Calculated properties

* Sc2AlN3 (P-3m1, #164), (10-10) surface plane, 5.4 Å film: GGA-PBE electron affinity 3.1 eV
* HfZrNiP (P21/m): GGA-PBE lattice constant a 5.237 Å, lattice constant b 3.619 Å, lattice constant c 7.441 Å, density 9.013 g/cm³, mean distance to the nearest neighbour 2.496 Å, β of the conventional cell 110.2 °
* full-Heusler TiRu2Al, neutral missing Ru atom, 32-atom cell: r²SCAN (remark: doubtful) density of states within about 0.4 eV of the Fermi level 0.677 states/eV per atom
* zircon-type BNbO4, (110) surface plane, 6.7 Å film: GGA-PBE electron affinity 5.1 eV
* Y2AlGa3N6 (P1, #1): PET-OMat-S (machine-learned potential) bulk modulus 149 GPa
* InGaSSe, substitutional As impurity at the S site in a sheet, 1 in 9: GGA-PBE (remark: doubtful) net spin moment of the cell 1 μB
* SrGeMoO6 (P312, #149): GGA-PBE bulk modulus 96 GPa
* Cd4SSeTe2 (Cm, #8), (010) surface plane, 8.8 Å film: MACE-MPA-0+D3(BJ) (machine-learned potential) surface energy 0.3 J/m2
* HfS2 (P6_3mc, #186), two-dimensional structure, 1 layer: PET-OMAD-S+D3(BJ) (machine-learned potential) energy of formation -1.6 eV/atom
* body-centered cubic K: GGA-PBEsol lattice constant a 5.151 Å, density 0.950 g/cm³, mean distance to the nearest neighbour 4.461 Å, shortest distance between two atoms 4.461 Å; vs measured: a = 5.33 Å (bcc, 300 K), density = 0.86 g/cm³ (cubic, 293 K)
* Mg3Zn2CdS3Se3 (P31m): GGA-PBEsol volume 23 Å³/atom
* Bi2O2Te, (101) slab, about 8 Å thick (on the ordered crystal's own axes), with As for the outermost Bi: r2SCAN+D3(BJ) calculated smallest direct gap 1.051 eV
* PtCu3 (C2/m, #12), (010) surface plane, 5.4 Å film: MEAM (force field) surface energy 1.7 J/m2
* TiNbO4 (Cmmm), (100) surface, 6.6 Å film: GGA-PBEsol surface energy 0.6 J/m2
* GaAl6As5Sb2 (Cm), neutral Al vacancy (site 2 of 6), 42-atom cell: GGA-PBEsol (remark: doubtful) net spin moment of the cell 0.242 μB, largest spin moment on one atom 0.040 μB
* Zr2NbCN2 (Imm2, #44): PET-MAD-S 1.6 (machine-learned potential) volume 12 Å³/atom
* SnSi4C5 (P3m1, #156), substitutional N impurity at the C site (site 3 of 5), 1 in 15: HSEsol calculated widest gap near the Fermi level 1.030 eV, calculated gap between filled and empty levels 0.000 eV
* FeAs4 (C2/c, #15): PET-OMat-S (machine-learned potential) volume 19 Å³/atom
* NbSnSe4 (P2/m): PBE+D3(BJ) mean distance from Se to its 3 nearest neighbours 2.682 Å
* BiSbSeTe2 (R3m, #160): r2SCAN+D3(BJ) calculated smallest direct gap 0.365 eV
* ZnGa2O4 (I4_1/amd, #141), substitutional In impurity at the Zn site, 1 in 4: GGA-PBEsol lattice constant a 5.979 Å, lattice constant c 8.455 Å, mean distance from the doped site to its 4 nearest neighbours 2.083 Å, change in volume per atom 3.782 %
* Y3BiO4S2 (Amm2, #38): GGA-PBEsol energy of formation -2.6 eV/atom
* VCoSi (F-43m, #216): GGA-PBE (remark: doubtful) static permittivity 43
* YPaO4 (I41/amd), (110) surface, 7.5 Å film: r2SCAN0 calculated band gap 5.6 eV